Relaxed structures from a DFT study of a free-standing (100) film of 2 cation layers cut from rutile (P42/mnm) SnO2; bare

They can include metastable forms, forms that only their symmetry keeps from distorting, and reference structures, such as a clean host or a free molecule. Many lattices were held, and may come from another functional. Learned potentials proposed many of the starting structures, and made any amorphous part.

A film (4 O and 2 Sn atoms), relaxed in r2SCAN+rVV10:
6
Lattice="3.2005 0 0 0 4.7479 0 0 0 18.5" pbc="T T F"
O 1.604 0.144 7.021
Sn 0.004 0.076 8.182
O 0.004 2.863 8.87
O 1.605 0.49 9.629
Sn 1.605 2.451 10.318
O 0.004 2.525 11.479
